Compound & Case & Functional & Remark & Result \\
\hline
gas-phase ligand exchange between Co(CH$_2$CHCH$_2$)(CO)$_3$ and Al(CH$_3$)$_3$ to form Co(CH$_3$)(CO)$_3$ and Al(CH$_2$CHCH$_2$)(CH$_3$)$_2$ & - & PBE0-D3(BJ) on a saddle from the learned potential OrbMol-v2 & not checked against measurements; DFT didn't confirm this saddle & TS electronic energy relative to the isolated reactants (singlet surface, step 1 of 2) 50.6 kJ/mol \\
gas-phase oxidative addition of PH$_3$ to W(CO)$_5$ to form WH(PH$_2$)(CO)$_5$ & - & ωB97M-V on a saddle from the learned potential OrbMol-v2 & not checked against measurements; DFT didn't confirm this saddle & TS electronic energy relative to the isolated reactants (singlet surface, step 2 of 2) -38.4 kJ/mol \\
gas-phase reaction between SiH$_2$I$_2$ and atomic F yielding SiHI$_2$ and HF by abstraction & - & ωB97M-V on a saddle from the learned potential OrbMol-v2 & not checked against measurements; DFT didn't confirm this saddle & electronic energy of the doublet transition state relative to the separated reactants -1.0 kJ/mol \\
gas-phase ligand exchange between RhF$_6$ and Al(C$_2$H$_5$)$_3$ to form Rh(C$_2$H$_5$)F$_5$ and Al(C$_2$H$_5$)$_2$F & - & ωB97M-V on a saddle from the learned potential OrbMol-v2 & not checked against measurements; DFT didn't confirm this saddle & transition-state electronic energy relative to the separated reactants (quartet path) -259.0 kJ/mol \\
gas-phase protolysis TaH3Cp2 + HI → TaH3CpI + CpH & - & r²SCAN-D4 on a saddle from the learned potential OrbMol-v2 & not checked against measurements; DFT didn't confirm this saddle & TS electronic energy relative to the isolated reactants (singlet surface, step 1 of 2) 81.4 kJ/mol; TS electronic energy relative to the isolated reactants (singlet surface, step 2 of 2) 125.6 kJ/mol \\
the gas-phase abstraction Ru(C2H5)Cp(CO)2 + Cl → Ru(CH3CH)Cp(CO)2 + HCl & - & PW6B95-D3(BJ) on a saddle from the learned potential OrbMol-v2 & not checked against measurements; DFT didn't confirm this saddle & electronic energy of the doublet transition state relative to the separated reactants -65.0 kJ/mol \\
gas-phase abstraction by Br from Rh(N,N'-dimethylacetamidinate)(CO)$_2$, giving Rh(CH$_3$NC(CH$_3$)NCH$_2$)(CO)$_2$ + HBr & Me-amd: N,N'-dimethylacetamidinate & r²SCAN-D4 on a saddle from the learned potential OrbMol-v2 & not checked against measurements; DFT didn't confirm this saddle & electronic energy of the doublet transition state relative to the separated reactants -62.4 kJ/mol \\
ligand redistribution RuF₅(g) + Al(CH₃)₂Cl(g) → RuClF₄(g) + Al(CH₃)₂F(g) & - & ωB97M-V on a saddle from the learned potential OrbMol-v2 & not checked against measurements; DFT didn't confirm this saddle & transition-state electronic energy relative to the separated reactants (quartet path, step 2 of 2) -212.7 kJ/mol \\